bond scission of adsorbed BH3 that gives BH2* and H* on ruthenium (10-15) by rev-vdW-DF2 (remark: this method missed its lab check) => activation energy from the adsorbed reactant 0.05 eV, apparent activation energy relative to the gas-phase reactant -2.86 eV